Computed values

H interstitial migration in AlNTi<sub>2</sub> (P6<sub>3</sub>/mmc, #194) (at the highest saddle for diffusion within the (001) plane, H next to 1 Al and 2 Ti) was studied in r²SCAN, where its minimum H-Al distance equals 1.67 Å, its minimum H-Ti distance equals 1.79 Å, its shortest distance from H to any Al site of the undistorted host lattice equals 1.48 Å and its jump length λ of the hydrogen atom equals 1.77 Å.
The Ti-H pair (Ti on Al's site and interstitial H) in Al (Fm-3m) (108-site supercell, 4.32 Å apart, sharing 1 host neighbour, H beside 4 Al) was studied in r²SCAN, where its minimum H-Al distance equals 1.82 Å.
interstitial H at the Σ11 (113)[1-10] symmetric tilt grain boundary in L12 Al3Sc (0.9 solute atoms per nm²) was studied in r²SCAN, where its shortest H–Al interatomic distance equals 1.74 Å, its shortest H–Sc interatomic distance equals 1.86 Å, its Bader-analysis charge state of the hydrogen solute (negative = electrons gained) equals -0.87 e and its solute-induced expansion normal to the boundary (relative to the clean boundary) equals 0.02 Å.
Within r²SCAN, H interstitial migration in Al<sub>3</sub>Ti (I4/mmm, #139) (at the highest saddle for diffusion within the (001) plane, H next to 2 Al and 1 Ti) is found to have a minimum H-Al distance of 1.74 Å, a minimum H-Ti distance of 1.79 Å, a shortest distance from H to any Al site of the undistorted host lattice of 1.52 Å and a jump length λ of the hydrogen atom of 1.42 Å.